Simulation summary

hydroxylated TiO₂ (anatase) (001), 4.7 terminal OH/nm^2, reaction O-H* + ZrCl4 → O-ZrCl3* + HCl (first ligand exchange), periodic surface cell, 1.28 nm²; r²SCAN+rVV10 (remark: this method missed its lab check on barriers); activation barrier from the adsorbed state 0.80 eV; ΔETS with reactants at infinite separation as reference -0.64 eV; overall energy barrier including desorption (largest rise from any state to a later one) 1.22 eV
AlN (wurtzite), Si content 6.25% of cation sites, compensating cation vacancies 2.08% of cation sites, (0001) film under +2% biaxial strain, one quasirandom Al₄₄Si₃N₄₈ supercell, lowest of the unconstrained polarization-reversal paths found, 48 f.u. reversed; r²SCAN+rVV10 (remark: not checked against measurements); barrier height for polarization switching 65.4 meV per formula unit
Ge (germanium) in Fd3̄m, No. 227, Cl_i at the Lomer dislocation, Burgers vector 1/2⟨110⟩, line along ⟨110⟩, glide plane (001), core structure: 5/7 ring, one defect per 16.1 Å of line; HSE06 on r²SCAN geometries (remark: the same calculation in r2SCAN missed its lab check in Si; an electronic state is unsure; the crystal between the cell's cores is strongly sheared); binding energy to the dislocation (positive = attractive) at a Fermi level 0.05 eV above the VBM 2.31 eV; binding energy to the dislocation (positive = attractive) at a Fermi level 0.14 eV above the VBM 2.31 eV
pristine copper (111) substrate, N atom (bonded to 2 C and Hf; N-C 1.45 Å, N-Hf 2.04 Å) of intact adsorbed Hf(NEtMe)4, surface concentration Γ = 0.67 nm⁻²; r²SCAN on r²SCAN+rVV10 geometries; initial-state Bader charge of N (no core hole) -1.27 e; Bader charge on N in the core-hole state, including the charge of the hole -1.20 e; ΔN_Bader of the adsorbate (core-hole state minus ground state, overestimates charge transfer) 0.47
β-Si3N4(0001) with 6.0 NH2 and 6.0 NH per nm², then modified (added HF: 1.3 per nm²), recoil ejection of HF from the surface, kick along the outward normal to the group HF as a whole, which has no covalent bonds to the surface and whose F lies 0.94 Å below the highest atom, 1.50 nm² cell at 0 K, one trajectory after a recoil of 1.511 eV; r²SCAN molecular dynamics (remark: may be off, as the trajectory didn't conserve energy well); maximum displacement magnitude among slab atoms when the HF has just cleared the surface 1.49 Å
GaAlSb2 in P-4m2, Nb on Ga's site, an ordered alloy, with the pure elements as reservoirs; HSE06 (remark: a hybrid suits this metal reservoir poorly; not checked against measurements); defect formation enthalpy with the Fermi energy at midgap 2.12 eV; ground-state defect charge for EF − EV = Eg/2 0.00 e; formation energy (charge 0, Fermi level at VBM) 2.12 eV
MgO (magnesium oxide), O monovacancy paired with a N-for-O substitution (V_O–N_O), charge +2, spin 1/2, about C2 symmetry, nucleus: Mg with 4 O at 1.96 to 2.09 Å and 1 N at 2.07 Å, 2.07 Å from the atom with the most spin, mean of 2 alike; r²SCAN on HSE06 geometries (remark: the isotropic part lacks core polarization); isotropic HFCC of magnesium-25 4.37 MHz; anisotropic ²⁵Mg hyperfine coupling constant b (A∥ = a + 2b) -0.20 MHz
bare AlAs(110), reaction Sb(CH3)3(g) → Sb(CH3)2* + CH3* (dissociative adsorption; Sb(CH3)2 goes to the As atom and CH3 to the Al atom) at two bonded surface atoms (bare Al and bare As), slab area 1.36 nm² per cell; rev-vdW-DF2//r²SCAN+rVV10 (remark: r2SCAN+rVV10 missed its lab check on barriers; a higher saddle may lie on the way); Ea (from the adsorbed state) 1.45 eV; saddle-point energy relative to the reactant asymptote 0.34 eV; reverse activation energy 1.86 eV
gas-phase conversion of Ta(CH₃O)₂(CH₃)Cl₂ to Ta(CH₃O)₃Cl₂ via protonolysis by CH₃OH with release of CH₄; transition-state theory with Eckart tunneling on PBE0-D3(BJ)//ωB97X-D3(BJ) (remark: the same calculation in ωB97M-V missed its lab check on rates); log10 k at 100 °C (high-pressure limit, k in cm³ molecule⁻¹ s⁻¹) -15.7; log10 k at 200 °C (high-pressure limit, k in cm³ molecule⁻¹ s⁻¹) -15.5; log10 k at 300 °C (high-pressure limit, k in cm³ molecule⁻¹ s⁻¹) -15.4; log10 k at 400 °C (high-pressure limit, k in cm³ molecule⁻¹ s⁻¹) -15.3
rhombohedral yttrium oxyfluoride, Pd-for-Y substitution (Pd_Y), each chemical potential set to the energy per atom of the pure element; rev-vdW-DF2 with HSE06 band edges (remark: not checked against measurements); defect formation enthalpy with the Fermi energy at midgap 9.30 eV; ground-state defect charge for EF − EV = Eg/2 -1 e
Al₃Cu₂ in P3̄m1, No. 164, suspended 1.09 nm diameter [0001]-oriented nanowire, 32-atom Al₁₉Cu₁₃ repeat unit, axial transport at 300 K; RPBE on rescaled r²SCAN geometries (remark: not checked against measurements); conductance in the ballistic limit (Fermi energy shifted by -0.2 eV) 6.06 G₀; conductance in the ballistic limit (Fermi energy shifted by -0.1 eV) 7.04 G₀; conductance in the ballistic limit (Fermi energy shifted by +0.1 eV) 8.35 G₀; conductance in the ballistic limit (Fermi energy shifted by +0.2 eV) 7.56 G₀
CoSi2 in Fm-3m, antisite disorder, long-range order parameter 0.74, where 1 is ordered and 0 random, begun with parallel moments; PBEsol (remark: not fully relaxed); approximate Co share of the projected DOS at the Fermi level 83 %; approximate Si share of the projected DOS at the Fermi level 17 %
amorphous multicomponent oxide with In, Ga and Zn cations in a mole ratio of 2:3:1, O atom (bonded to 1 In and 2 Ga; 3.34 Å from the defect) at interstitial H (charge -1; as a hydroxyl; nearest metals In at 2.3 Å, Ga at 2.5 Å, Ga at 2.6 Å, Ga at 2.7 Å and Zn at 3.0 Å); r²SCAN (remark: not checked against measurements; a learned potential made the glass; metals trap two of the electrons, and in HSE06 such forms are almost never as stable as charge +1; includes a lasting rearrangement of the glass; without the cell's charged background, about 0.2 eV higher per unit of positive charge; with the core hole its sign may differ); initial-state O 1s core-level shift (CLS) from the mean O binding energy in the defect-free film -0.13 eV; initial-state O 1s core-level shift (CLS) from the same atom's binding energy in the pristine structure -0.39 eV
adsorbed F atom on an isolated WSe₂ monolayer (2H polytype) with both in-plane lattice constants expanded by 4%; r²SCAN+rVV10 (remark: such values missed their lab check); (0/-) thermodynamic transition level above the valence band edge 0.59 eV; (0/-) thermodynamic transition level below the conduction band edge 0.52 eV; CTL (0/-1) w.r.t. vacuum -4.81 eV
CO on Hf/N-terminated HfN(100); detailed balance with unit sticking on r²SCAN+rVV10//rev-vdW-DF2 (remark: the same calculation in rev-vdW-DF2 missed its lab check on binding energies); log10(k_des/s⁻¹) at 200 °C 2.3; log10(k_des/s⁻¹) at 300 °C 4.5; log10(k_des/s⁻¹) at 400 °C 6.0
Cl/Si(100)-(2×1) with Cl-Si-Si-Cl dimers, etch step ClF3(g) → ClF (near the surface, with no covalent bond to it) + F (held as an anion, near the surface but with no covalent bond to it) + F (on the site's own Si), with the surface's Si-Si parted (the first reaction of ClF3 near the Si-Si dimer bond of (*Si)2(*SiCl)SiCl), supercell cross-section 1.18 nm²; rev-vdW-DF2//r²SCAN+rVV10 (remark: not checked against measurements); E_ads = E(surface + reactant) − E(surface) − E(reactant) -0.31 eV
gas-phase abstraction Rh(EtCp)(cod) + OH → Rh(cyclo[CH2CH2CHCHCH2CHCHCH])(EtCp) + H2O, cod: 1,5-cyclooctadiene; r²SCAN-D4//ωB97X-D3(BJ) (remark: the same calculation in ωB97M-V missed its lab check on transition metals' reaction enthalpies); ΔHr(T = 298 K) -127.1 kJ/mol
amorphous Ga-Zn mixed oxide with a molar Ga-to-Zn ratio of 1:2, hydroxyl's H at interstitial H (charge -1; with two electrons trapped on metals); HSE06 on r²SCAN geometries (remark: such values missed their lab check, which had only other elements; a learned potential made the glass; some sites may ionize in a larger cell; some sites aren't minima in HSE06; most sites include a lasting rearrangement of the glass; most sites are probably less stable than at charge +1); mean magnitude of the ²H quadrupolar coupling constant C_Q over the 10 sites whose O is bonded to 1 Ga and 2 Zn 0.218 MHz; mean magnitude of the nuclear quadrupole coupling constant C_Q of ²H over the 6 sites whose O is bonded to 2 Zn 0.274 MHz; mean magnitude of the nuclear quadrupole coupling constant C_Q of ²H over the 8 sites whose O is bonded to 3 Zn 0.241 MHz
amorphous In-Ga-Zn oxide (In:Ga:Zn = 1:4:1), metal atom (of those within 4 Å) whose 1s level changes most at an O vacancy (charge +2); r²SCAN ΔSCF (remark: not checked against measurements; a learned potential made the glass; without the cell's charged background, about 0.2 eV higher per unit of positive charge; most sites include a lasting rearrangement of the glass); Ga 2p BE shift vs. the defect-free film's Ga mean (average of 21 Ga sites) 0.39 eV; lowest Ga 2p chemical shift from the mean gallium binding energy in the defect-free film (21 sites where the atom is gallium) -0.66 eV; Ga 2p core-level binding energy shift relative to the Ga average in the defect-free film (maximum over 21 sites where the atom is Ga) 1.36 eV; site-averaged Ga 2p CLS in 4-fold oxygen coordination (16 sites, site BE minus mean Ga BE in the defect-free film) 0.40 eV; site-averaged Ga 2p CLS in 5-fold oxygen coordination (4 sites, site BE minus mean Ga BE in the defect-free film) 0.12 eV; Zn 2p BE shift vs. the defect-free film's Zn mean (average of 8 Zn sites) 0.44 eV
gaseous Mo(CO)2(NO), name: dicarbonyl(nitrosyl)molybdenum; G0W0@ωB97X-D3(BJ)//ωB97X-D3(BJ) (remark: not checked against measurements); BE of occupied level 1 (levels counted from the highest, degeneracies grouped) 7.0 eV; BE of occupied level 2 (levels counted from the highest, degeneracies grouped) 8.4 eV; BE of occupied level 3 (levels counted from the highest, degeneracies grouped) 8.7 eV; BE of occupied level 4 (levels counted from the highest, degeneracies grouped) 9.1 eV; BE of occupied level 5 (levels counted from the highest, degeneracies grouped) 14.4 eV; BE of occupied level 6 (levels counted from the highest, degeneracies grouped) 14.8 eV
OH-covered β-Ga₂O₃(010) (terminal hydroxyl density 5.8 nm⁻², bridging hydroxyl density 5.8 nm⁻²), Ti atom (in C9H21O3Ti; bonded to 3 O, and to 3 O of the surface) of the adsorbed product of the step O-H* + Ti(OiPr)4 → O-Ti(OiPr)3* + iPrOH, surface concentration Γ = 0.73 nm⁻²; r²SCAN+rVV10 (remark: the product may have lower forms); minimum Ti–O bond length 1.80 Å; longest Ti-O bond distance 1.95 Å; smallest r(Ti–O) to a substrate atom 1.93 Å; d_max(Ti–O) to the surface 2.24 Å; z − z(top heavy atom of the adsorbate-free surface) 0.1 Å
reaction Ru(CH2CHCHCH2)(PhEt)(g) + 2 CH3OH(g) → Ru(s) + 6 C2H4(g) + 2 CO(g), PhEt: ethylbenzene; RPBE//rev-vdW-DF2 (remark: this method missed its lab check, putting depositions too far uphill); reaction energy (electronic) 2.79 eV; free energy of reaction, ΔGr, at 200 °C and a partial pressure of 1 bar for each gas -1.63 eV; free energy of reaction, ΔGr, at 300 °C and a partial pressure of 1 bar for each gas -2.45 eV; free energy of reaction, ΔGr, at 400 °C and a partial pressure of 1 bar for each gas -3.26 eV
bare zinc-blende ZnS(110), etch step HF(g) → F (on 1 Zn) + H (on 1 S), with the surface's Zn-S parted (HF splitting its H-F bond, starting over Zn and S), 1.22 nm² cell; r²SCAN+rVV10 (remark: not checked against measurements); intrinsic activation energy (relative to the adsorbed reactant) 0.90 eV; saddle-point energy relative to the separated reactants 0.27 eV
reaction Ni(Cp)* → Ni* + (Cp)* on Al-terminated NiAl(100); r²SCAN+rVV10//rev-vdW-DF2 (remark: this method puts whole depositions too far uphill); ΔE_rxn (species adsorbed separately) 0.29 eV